When C6H6S5 (space group P2_1/c) is calculated with HSE06, the calculated smallest direct gap is 2.91 eV and the calculated band-gap energy (incl. SOC) is 2.83 eV.

When potassium plutonium bromide (KPu2Br8) (space group P-1) is calculated with HSE06, the calculated smallest direct gap is 0.26 eV.

When sodium thallium molybdenum fluoride (NaTl2MoF6) (space group Fm-3m) is calculated with HSE06, the calculated smallest direct gap is 2.97 eV.

We ran HSE06 on K3EuGe3O8(OH)2 (space group Pnma) and found that its calculated smallest direct gap is 4.14 eV.

We ran HSE06 on hydroboracite (CaMgB6O8(OH)6·3H2O) and found that its calculated smallest direct gap is 7.38 eV and its calculated band-gap energy (incl. SOC) is 7.35 eV.

We ran GW (G0W0@r2SCAN) on Li2CdSiO4 (space group Pmn21) and found that its calculated smallest direct gap is 6.04 eV, its VBM quasiparticle weight Z is 0.79, its renormalisation factor Z at the conduction-band minimum is 0.85, its calculated band-gap energy (incl. SOC) is 5.64 eV and its calculated direct band gap with SOC is 6.04 eV.

When potassium sodium plutonium oxide (K2NaPu3O12) (space group R-3m) is calculated with r2SCAN+U, the calculated smallest direct gap is 1.41 eV and the calculated band-gap energy (incl. SOC) is 0.91 eV.

We ran HSE06 on cesium potassium titanium bromide (CsK2TiBr6) (space group P1) and found that its calculated smallest direct gap is 2.67 eV.

When sodium manganese plutonium bromide (NaMnPuBr6) (space group P-31c) is calculated with HSE06, the calculated smallest direct gap is 3.40 eV.

We ran r2SCAN on LiBS2O8 (space group Pc) and found that its calculated smallest direct gap is 7.32 eV.

We ran HSE06 on C8H20Br4N2Pb (space group P2_1/c) and found that its calculated smallest direct gap is 3.30 eV, its calculated band-gap energy (incl. SOC) is 2.53 eV and its calculated direct band gap with SOC is 2.53 eV.

When CsK2Ga9 (space group I-4m2) is calculated with HSE06, the calculated smallest direct gap is 0.58 eV and the calculated band-gap energy (incl. SOC) is 0.37 eV.

When Ho(SeO3)Cl (space group Pnma) is calculated with HSE06 (remark: 4f levels left out), the calculated smallest direct gap is 6.11 eV.

We ran HSE06 on KSbBr6 (space group P4_2/m) and found that its calculated smallest direct gap is 2.09 eV, its calculated band-gap energy (incl. SOC) is 2.02 eV and its calculated direct band gap with SOC is 2.02 eV.

We ran HSE06 on TlSr2IO6 (space group R3) and found that its calculated smallest direct gap is 3.84 eV, its calculated band-gap energy (incl. SOC) is 3.61 eV and its calculated direct band gap with SOC is 3.78 eV.

When V2P2O7 (space group C2/m) is calculated with HSE06, the calculated smallest direct gap is 4.33 eV.